formula & symmetry & functional & result \\
\hline
LiGaGe2O6 & R3 & DFT-r2SCAN & effective mass of electrons 0.33 mₑ \\
lithium barium cadmium phosphide Li$_{2}$BaCdP$_{2}$ & P3m1 & DFT-r2SCAN & magnetization M 0.00 μB/atom \\
Ti$_{2}$LiB$_{2}$H$_{2}$ & R$\bar{3}$m & DFT-PBEsol & atomic volume 8.8 Å3/atom \\
SrRu2P2 & I4/mmm & r²SCAN+rVV10 & theoretical band gap 0.00 eV \\